Computed values

## cubic C2N4Si (Pn-3m)
PET-OMAD-S (machine-learned potential) results
heat of formation: -0.2 eV/atom

## trigonal Cd2HgS2Se (P3m1)
PET-OMAD-S (machine-learned potential) results
heat of formation: -0.5 eV/atom

## rhombohedral ordered Zn0.75Cd0.25Cl2 (R-3m)
rev-vdW-DF2 results
heat of formation: -1.2 eV/atom

## ClKO3 phase II
MACE-MPA-0 (machine-learned potential) results
remark: doubtful: it relaxed to a cell whose proportions differ from the given one's by over 8%
heat of formation: -0.9 eV/atom
experiment: ClKO3 (P21/m): formation enthalpy -391 kJ/mol (298 K)

## monoclinic PtSSe3Sn (C2/m)
rev-vdW-DF2 results
heat of formation: -0.4 eV/atom

## orthorhombic I2N2TiZr (Pmm2)
MACE-MPA-0+D3(BJ) (machine-learned potential) results
heat of formation: -1.5 eV/atom

## monoclinic Ag2Cl5Na3 (C2/m)
PBE results
heat of formation: -1.3 eV/atom

## trigonal C3Ge3Si4Sn2 (P3m1)
r²SCAN results
heat of formation: 0.4 eV/atom

## orthorhombic Mg2O4Sn (Pbam)
PBE results
heat of formation: -2.2 eV/atom

## monoclinic HfS16Sn3Zr4 (C2/m)
LDA results
remark: doubtful: it includes the strain energy of another functional's geometry
heat of formation: -1.2 eV/atom

## orthorhombic HfMoReSe8W (Pmm2)
PBE results
remark: doubtful: it includes the strain energy of another functional's geometry
heat of formation: -0.6 eV/atom

## trigonal NbSe3TeW (P3m1)
optB86b-vdW results
remark: doubtful: it includes the strain energy of another functional's geometry
heat of formation: -0.6 eV/atom